{"formula": "InAl3PSb3", "sg": "R3m, no. 160", "xc": "DFT-r2SCAN", "volume [Å³ per atom]": 28.3}
{"formula": "Li2InAlSe2S2", "sg": "C2, no. 5", "xc": "DFT-PBEsol", "volume [Å³ per atom]": 22.5}